{"formula": "formation of 2 NH₂* from N₂H₄* on Mo(321) at a precoverage of 2.7 CH₂CHCH₂ nm⁻²", "case": "in-plane cell area 1.11 nm²", "xc": "rev-vdW-DF2", "remark": "this method missed its lab check on clean surfaces' barriers", "Ea,rev (from separately adsorbed products) [eV]": 3.42, "ΔETS relative to the clean surface (gas-phase reference for both) [eV]": 0.47}
{"formula": "diamond-cubic Ge", "case": "complex formed by a substitutional Bi atom and the vacancy, at the measured lattice, charge -2, spin 1/2, about Cs symmetry, nucleus: Ge with 3 Ge at 2.44 to 2.45 Å and 1 Bi at 2.73 Å, 4.62 Å from the atom with the most spin, mean of 2 alike", "xc": "DD-PBE0 on HSE06 geometries", "remark": "probably depends on the cell's size; sensitive to the k-mesh; the isotropic part lacks core polarization", "isotropic hyperfine coupling A_iso of the ⁷³Ge nucleus [MHz]": -1.89, "⁷³Ge axial hyperfine parameter b (defined by A∥ = a + 2b) [MHz]": -1.20}
{"formula": "zero-bias junction of FE HfO₂(001) (Pca2_1) with Ti-terminated TiN(111) on both sides", "case": "8 cation planes thick, rock-salt TiN strained to fit the film, abrupt single-domain model, polarization counted from cubic fluorite, with 1/2 O removed and 1/2 N added for each outermost cation at its top interface, polarized toward the top interface", "xc": "PBEsol with a finer k-mesh on r2SCAN+rVV10 geometries", "remark": "not checked against measurements; includes any change in the interface's reconstruction", "energy change from the stoichiometric interface (relative to O2 and N2 at 0 K, uncorrected) [eV per O replaced]": 1.63}
{"formula": "amine-functionalized monoclinic HfO₂(001) bearing 3.8 bridging NH₂ and 3.8 bridging OH groups per square nanometer", "case": "B atom (bonded to 3 F, and to O of the surface) of intact adsorbed BF3, at a coverage of 0.95/nm²", "xc": "HSE06 ΔSCF on r2SCAN+rVV10 geometries", "remark": "its lab check passed, but had no case like this; the surface is metastable, as it has a lower form", "BE(B 1s) relative to E_vac of the surface prior to adsorption (single-line experimental calibration) [eV]": 198.40}